Computed values

DD-PBE0 on HSE06 geometries predicts that the H-H pair (H(i)–H(i)) in monoclinic zirconia [No. 14] (charge +1, spin 1/2, about C1 symmetry, nucleus: Zr with 7 O at 2.07 to 2.27 Å, 3.25 Å from the atom with the most spin) (remark: hardly checked against measurements for such a metal; this charge is never the stable one; much of the isotropic part may be the PAW potential's error; the isotropic part is numerically unsure by about 3 MHz; the orbital term is left out, and may be large; the isotropic part lacks core polarization) has an isotropic ⁹¹Zr hyperfine coupling a of 28.6 MHz. r2SCAN on HSE06 geometries gives a vacancy of O next to interstitial H in HfZrO4 [Pc] (polar orthorhombic phase, Hf and Zr in alternate (001) planes, charge -2, spin 1/2, on the O site with 1 Hf and 2 Zr at a mean 2.11 Å, about C1 symmetry, nucleus: Zr with 1 H at 2.10 Å and 6 O at 2.10 to 2.75 Å, 3.17 Å from the atom with the most spin) (remark: hardly checked against measurements for such a metal; much of the isotropic part may be the PAW potential's error; the isotropic part is numerically unsure by about 3 MHz; the orbital term is left out, and may be large; the isotropic part lacks core polarization; in a test radical the isotropic part was over 25% off the all-electron value) an isotropic ⁹¹Zr hyperfine coupling a of -45.8 MHz.